Compound; Method; Remark; Result
V_O in amorphous In-Ga-Zn-O (In:Ga:Zn = 1:3:6 at. ratio); HSE06 (relaxed in HSE06); "a learned potential made the glass; not checked against measurements"; standard deviation among samples of the long-range migration barrier measured from the deepest site, charge +2 0.31 eV
hydrogen interstitial defect in amorphous In-Ga-Zn oxide of metal composition In:Ga:Zn = 10:1:1; HISS; "a learned potential made the glass; the activation energy is too high, to judge by measurements"; standard deviation among samples of the long-range migration barrier measured from the deepest site, charge +1 0.20 eV
interstitial H in amorphous In-Ga-Zn oxide (In:Ga:Zn = 5:1:6); DFT (r2SCAN); "a learned potential made the glass; the activation energy is too high, to judge by measurements"; standard deviation among samples of the long-range migration barrier measured from the deepest site, charge +1 0.11 eV
interstitial H in non-crystalline In-Ga oxide of metal ratio In:Ga = 1:1; hybrid DFT (HSE06); "a learned potential made the glass; the activation energy is too high, to judge by measurements"; standard deviation among samples of the long-range migration barrier measured from the deepest site, charge +1 0.11 eV
oxygen vacancy in amorphous Ga–Zn–O (Ga:Zn = 1:2); DD-PBE0; "a learned potential made the glass; not checked against measurements"; standard deviation among samples of the long-range migration barrier measured from the deepest site, charge +2 0.27 eV
V_O in amorphous In-Ga-Zn-O (In:Ga:Zn = 2:1:1 at. ratio); DD-PBE0; "a learned potential made the glass; not checked against measurements"; standard deviation among samples of the long-range migration barrier measured from the deepest site, charge +2 0.21 eV
O-site vacancy in a low-density amorphous InGaZnO4 model (5.53 g/cm³); HSE06 (relaxed in HSE06); "a learned potential made the glass; not checked against measurements"; standard deviation among samples of the long-range migration barrier measured from the deepest site, charge +2 0.19 eV